First-principles data

## isolated HfO2(011) slab of 5 cation layers cleaved from the bulk polar orthorhombic Pmn21 phase, indexed on a 3.4 × 5.1 × 3.8 Å cell, with 1 HF taken up on each face per 43 Å² cell, faces named by its polarization as cut
r2SCAN+rVV10 results
remark: not checked against measurements; the film left that phase as it relaxed, and what it became depends on the search
mean bond distance to the cations for 2-coordinate OH on the negatively polarised face: 2.14 angstrom
mean atoms-in-molecules (AIM) charge of OH shared by 2 cations on the negatively poled face: -0.66 e

## monoclinic ZrO2 in P21/c, Al on Zr's site next to Cl on O's site, charge +1, spin 1/2, on the O site with 3 Zr at a mean 2.09 Å, about C1 symmetry, nucleus: O with 3 Zr at 2.06 to 2.15 Å, 2.73 Å from the atom with the most spin
r2SCAN on HSE06 geometries results
remark: this charge is never the stable one
¹⁷O quadrupolar coupling constant CQ: -0.40 MHz
spin density integrated over the atom's Voronoi cell: 0.024 electrons

## amorphous hydrogenated silicon with 10 at.% hydrogen content (simulated as H12Si108), reaction Si-H + HBr → Si-Br + H2 of one molecule with one Si-H bond, at one 1.49 Å bond picked for a low transition state, with the attacked Si bonded to H at 1.49, Si at 2.32, Si at 2.32 and Si at 2.35 Å, and the leaving H to 1 Si
r2SCAN+rVV10 results
remark: barely checked against measurements; a learned potential made the glass; other bonds change too; some cells of the glass have a lower form; probably about 0.2 eV too low, to judge by coupled cluster on molecules; the highest of 3 saddles; a higher saddle may lie on the way
ETS (vs. free gas + empty glass): 0.06 eV

## (2×1)-reconstructed Si0.5Ge0.5(100) surface with each dimer atom terminated by one fluorine atom, etch step F2(g) → F (on a further Ge) + F (on the site's neighbour Ge and a further Si), with the surface's Ge-Si parted (the first reaction of F2 near the Ge-Ge back bond of (*Ge)(*Si)(*SiF)GeF), near the site: one Ge that starts bonded to Si at 2.37, Ge at 2.43, Ge at 2.45 and Ge at 2.45 Å, 1.22 nm² cell
r2SCAN+rVV10 results
remark: one random arrangement of the alloy
dipole change Δμ per cell along the outward surface normal (adsorbed-product state minus starting surface): -0.04 e Å

## WOF4(g) + 3 HCOOH(g) → W(s) + 3 CO2(g) + H2O(g) + 4 HF(g)
optB88-vdW//rev-vdW-DF2 results
remark: this method missed its lab check, putting depositions too far uphill
electronic energy of reaction: 2.41 eV
ΔG_rxn (200 °C, each gas at 1 bar): -0.15 eV
ΔG_rxn (300 °C, each gas at 1 bar): -0.65 eV
ΔG_rxn (400 °C, each gas at 1 bar): -1.16 eV

## IGZO in P2/m, pair made of an O interstitial and an O interstitial, with its cations ordered, net spin 0 μB at charge 0 and 1 μB at charge -1, in a metastable form at charge 0
DD-r2SCAN results
remark: it has rearranged away from the named sites; one charge is never the lowest (negative U); the pair isn't bound at some charges
transition level ε(0/−) measured from the VBM: 2.69 eV
transition level ε(0/−) measured down from the CBM: 1.40 eV

## OH-terminated α-cristobalite SiO2(101) with 4.9 single Si-OH groups per nm², band of the bend of CH bonded to two C and Ru (mixed with the Si-O stretch of OH bonded to Ru and Si; the 5th highest in wavenumber of 5 such; 7 modes per cell) at the reacting site before the step O-Ru(C5H5)* + H2O → O-Ru(OH)* + CpH (earlier: RuCp2 binds at O-H and loses Cp as CpH), 1.6 nm² cell
PBEsol results
remark: not checked against measurements; rough, from few k-points
IR band intensity per simulation cell (sum over both field directions parallel to the surface): 300 km/mol

## beta-Ga2O3 in C2/m, C on O's site next to interstitial H, on the O site with 3 Ga neighbours at a mean 1.91 Å, net spin 1 μB at charge +2 and 0 μB at charge +1, in a metastable form at charge +1
HSE06 + one-dimensional multiphonon theory results
remark: it has rearranged away from the named sites; one charge is never the lowest (negative U); other routes probably dominate; such values missed their lab check badly, and real capture can be far faster
direct multiphonon electron capture cross-section at 300 K, charge state +2: 8.3e-15 cm²
direct multiphonon electron capture cross-section at 150 K, charge state +2: 1.5e-14 cm²
direct multiphonon electron capture cross-section at 450 K, charge state +2: 5.7e-15 cm²
electron capture coefficient Cn at 300 K by direct multiphonon capture, initial charge state +2: 1.9e-07 cm³/s
local Arrhenius activation energy of the electron-capture cross-section σn at about 300 K, trap charge +2 before capture: -0.02 eV

## CpRu(CO)2Et* → CpRu(CO)2(C2H4)* + H* on Ru(10-15) with 8.9 NH per nm² preadsorbed, 1.69 nm² cell
r2SCAN+rVV10//rev-vdW-DF2 results
remark: the same calculation in rev-vdW-DF2 missed its lab check on clean surfaces' barriers
ETS − EIS, with the adsorbed reactant as initial state: 0.77 eV
TS energy vs. gas-phase reactant: -1.28 eV

## pristine Ge(100) in the p(2×2) buckled-dimer reconstruction after an uptake of 0.8 HCl nm⁻², recoil ejection of Cl from the surface, kick along the outward normal to the Cl atom, which has 1 Cl-Ge bond to the surface and is outermost, 1.28 nm² cell at 0 K, one trajectory after a recoil of 4.011 eV
r2SCAN molecular dynamics results
net potential-energy increase ΔEp after 13.13 fs: 0.89 eV
net potential-energy increase ΔEp after 24.12 fs: 1.67 eV
net potential-energy increase ΔEp after 41.72 fs: 2.45 eV
net potential-energy increase ΔEp after 61.52 fs: 2.91 eV
net potential-energy increase ΔEp after 83.52 fs: 3.15 eV

## unsupported (101) nanosheet comprising 6 cationic layers of t-Hf0.5Zr0.5O2 (P42/nmc), indexed on a 3.6 × 3.6 × 5.2 Å cell, Hf and Zr in alternate planes, bare, doped with 1 Ba for Hf and 1 O vacancy per 45 Å² cell, dopants in the middle layers
r2SCAN+rVV10 results
remark: not checked against measurements; includes the doped film's leaving its phase
solution energy per barium atom from rock-salt BaO, releasing monoclinic HfO2: 0.300 eV per Ba
vacuum-level step change abs(ΔE_vac(doped) − ΔE_vac(undoped)): 0.37 eV

## HZO in Pc, vacant Hf site, net spin 0 μB at charge -2 and 1 μB at charge -3, in a metastable form at charge -3
HSE06 results
remark: a lower electronic state was found; one charge is never the lowest (negative U); one vibration describes it poorly; such values missed their lab check
dimensionless Huang–Rhys coupling constant S for the defect relaxing in charge state -2 from its charge -3 geometry: 33
effective vibrational quantum ħΩ at charge -2 along the generalized coordinate Q between charge states -2 and -3: 88 meV
effective vibrational quantum ħΩ at charge -3 along the generalized coordinate Q between charge states -2 and -3: 50 meV

## MgZnSe2 in P-4m2, Pd at an interstitial site, an ordered alloy
r2SCAN+rVV10 with HSE06 band edges results
remark: a lower state may be missing
no-phonon line energy for electron trapping by the defect in charge state +1: 2.13 eV
lattice reorganization energy λ (e⁻ capture, initial q = +1): 0.81 eV
PL FWHM (300 K, electron capture, initial charge +1): 0.49 eV

## zinc-blende InP in F-43m, C on P's site next to P on In's site, charge -1, atom: In with 1 C at 2.32 Å and 3 P at 2.58 to 2.59 Å, 2.3 Å from the defect
r2SCAN results
ground-state Bader charge of In: 0.90 e
Bader charge difference Δq of In (defective minus pristine crystal): 0.08 e

## Cu(iPr-amd) adsorbed on Al-terminated θ-CuAl2(001) precovered with 2.7 CH3CH(CH2)CH3 per nm², 1.83 nm² cell, iPr-amd: N,N'-diisopropylacetamidinate
r2SCAN+rVV10//rev-vdW-DF2 results
remark: the same calculation in rev-vdW-DF2 missed its lab check on clean surfaces; the surface itself rearranges; the layer rearranges into a lower form than its reference; the search may have missed a lower arrangement of the layer
energy of adsorption (negative = exothermic): -4.87 eV
ΔE_ads relative to the clean surface (positive = weaker adsorption): -0.20 eV

## protolytic elimination of HBr from SiBr4 + CH3CH(CH3)OH to form SiBr3OCH(CH3)2 in the gas phase
ωB97X-D3(BJ) results
298 K reaction entropy at 1 bar: -20.3 J/(mol K)
ΣZPE(products) − ΣZPE(reactants): -9.8 kJ mol⁻¹

## transition state of the gas-phase silylation MgCp2 + SiH4 → Mg(SiH3)Cp + CpH, singlet path
ωB97X-D3(BJ) results
abs(ν_imag): 1177 cm^-1
Hirshfeld fragment charge (first reactant): 0.13 e

## rock salt Zn0.67Mg0.33O with S on 2.08% of the anion sites, stress-free, one quasi-random Zn32Mg16O47S cell
HSE06 on r2SCAN+rVV10 geometries results
remark: the same calculation in r2SCAN+rVV10 missed its lab check
ΔE vs. wurtzite (B4): 140.7 meV per formula unit

## bixbyite-structure Y2O3(111) fluorinated to 3.1 F per nm², reaction Y(OCH3)2* + F* + Si(CH3)3(OCH3)(g) → Y(OCH3)3* + SiF(CH3)3(g) at a top Y atom (originally bonded to 3 O and 3 F), 1.94 nm² cell
RPBE//r2SCAN+rVV10 results
remark: not checked against measurements
energy of reaction for ligand uptake: 0.21 eV

## 4H-silicon carbide, pair made of H at an interstitial site and a vanadium atom occupying a Si lattice site, 4H polytype, charge -1, spin 1/2, on the hexagonal site of Si, about Cs symmetry, nucleus: Si with 4 C at 1.84 to 1.89 Å, 3.13 Å from the atom with the most spin, mean of 2 alike
r2SCAN on HSE06 geometries results
spin density integrated over the atom's Voronoi cell: 0.008 electrons

## hexagonal gallium nitride, pair made of a Ge atom occupying a Ga lattice site and a Cd atom occupying a Ga lattice site, charge +1, spin 1/2, about C1 symmetry, nucleus: Ge with 4 N at 1.83 to 1.89 Å, part of the defect, 3.92 Å from the atom with the most spin
HSE06 results
⁷³Ge quadrupolar coupling constant: 14.4 MHz
EFG asymmetry parameter η: 0.79
spin density integrated over the atom's Voronoi cell: -0.001 electrons
Np↑ − Np↓ in the atom's PAW sphere: -0.001 electrons

## amorphous phase of In-Ga-Zn-O with 1:1:2 cation stoichiometry, O atom (bonded to 2 In, 1 Ga and 1 Zn at 1.86 to 2.44 Å), defect-free, quenched sample 7
HSE06 on r2SCAN geometries results
remark: such values missed their lab check; a learned potential made the glass; the sign means little, as η is near 1
¹⁷O quadrupolar coupling constant C_Q: 2.78 MHz

## the reaction SiF3* → SiF2* + F* on Ir(100)
rev-vdW-DF2 results
Si-F bond length in the transition state (breaking bond): 2.49 angstrom
rigid-slab imaginary frequency at the first-order saddle point, given as a positive number: 166 cm^-1
net QTAIM charge on the adsorbate in the transition state: -0.02 e
ΔE_ZPE‡ for the forward reaction: -0.04 eV

## amorphous phase of In-Ga-Zn-O with 2:1:2 cation stoichiometry, O atom (bonded to 1 In, 1 Ga and 1 Zn at 1.93 to 2.10 Å), defect-free, quenched sample 7
HSE06 on r2SCAN geometries results
remark: such values missed their lab check; a learned potential made the glass
¹⁷O quadrupolar coupling constant C_Q: 3.24 MHz

## vapor-phase ligand metathesis of WBr5 with GeH4 giving WHBr4 and GeH3Br
ωB97X-D3(BJ) results
R_W–Br (reacting bond in reactant 1): 2.39 angstrom
Mayer's bond order for the reacting tungsten-bromine bond in the first-listed reactant: 1.20
Hirshfeld charge q_W in reactant 1: 0.39 e
Ge–H bond length (reacting bond, second reactant): 1.53 angstrom
MBO(Ge–H) for the reacting bond in the second reactant: 0.96
Ge Hirshfeld charge (reactant 2): 0.24 e

## bare Mo(110) surface, reaction RuCp2 → Ru(C5H5)* + C5H5* (dissociative adsorption), 1.12 nm² cell
r2SCAN+rVV10 results
remark: the saddle covers only a later part of the step
zero-point correction to ETS, with the separated reactants as the zero of energy: -0.15 eV

## TiN(111) with a full layer of O on the sites of the next N layer and H on one O in three, band of the symmetric Si-C stretch of CH3 bonded to Si (one mode per cell) at the reacting site after the step O-H* + SiMe3(NMe2) → O-SiMe3* + HNMe2, 0.9 nm² cell
rev-vdW-DF2 results
remark: an idealized termination; the product may have lower forms
d_avg of the bonds involved in the stretching mode: 1.873 angstrom

## reaction ZrCpCl3* + Al* → ZrCpCl2* + AlCl* on Al-terminated D023-ZrAl3(110)
rev-vdW-DF2 results
remark: this method missed its lab check
ΔE‡ from the separately adsorbed reactants: 0.58 eV

## hexagonal lanthanum oxide in P-3m1, pair made of a vacant O site and an Y atom occupying a La lattice site, charge +1, spin 1/2, on the O site with 6 La at a mean 2.73 Å, about Cs symmetry, nucleus: La with 6 O at 2.31 to 2.76 Å, 3.89 Å from the atom with the most spin, mean of 2 alike
HSE06 results
remark: the isotropic part lacks core polarization
A_iso(¹³⁹La): 121 MHz
b(¹³⁹La) (A∥ = a_iso + 2b): 19.7 MHz

## otherwise H-covered Si(001)-2×1, reaction GeCl3* + H* → GeCl2* + HCl(g) (elimination from an adsorbed fragment; the group's Cl leaves with the other site's H) at the two atoms of one dimer (Si-GeCl3 and Si-H), 2.36 nm² cell
r2SCAN+rVV10 results
remark: its k-points omit Γ, so the gap may be too wide; the path's product lies well above the lowest
computed band gap of the thin slab after the reaction step (surface states included, any gas-phase product removed): 0.71 eV

## scandium trialuminide in Pm-3m, randomly distributed substitutional Sb on Al sites, 12.0 per 100 lattice sites, or 16% of the Al sites, atoms at rest, averaged over directions
PBEsol + Kubo-Greenwood results
residual (zero-temperature) resistivity: 36.5 μΩ·cm
specific residual resistivity of the defects ρ0/c: 3.0 μΩ cm per % of sites

## wurtzite zinc oxide in P63mc, pair made of a vacant O site and a Cu atom occupying a Zn lattice site, net spin 0 μB at charge +1 and 1 μB at charge 0
DD-r2SCAN results
remark: a lower electronic state was found; one charge is never the lowest (negative U); such values missed their lab check
vertical defect-to-conduction-band transition energy, initial charge 0: 3.34 eV